Calculated properties

r2SCAN gives Cu2CdSnTe4 (space group I-4) a theoretical density of 5.97 g/cm³, an E_hull (compound itself excluded from the hull) of 13 meV per atom, a cohesive energy per atom of 2.92 eV per atom and a N(E_F) of 0.02 per eV per atom. In the lab, Cu2CdSnTe4 (monoclinic) shows a density of 6.14 g/cm³.